{"compound": "Ag2CdSiS4", "space_group": "I-42m", "method": "r²SCAN", "per-axis rms displacement of Ag atoms from equilibrium at 0 K [angstrom]": 0.057, "per-axis rms displacement of Cd atoms from equilibrium at 0 K [angstrom]": 0.048, "per-axis rms displacement of Si atoms from equilibrium at 0 K [angstrom]": 0.049, "per-axis rms displacement of S atoms from equilibrium at 0 K [angstrom]": 0.054}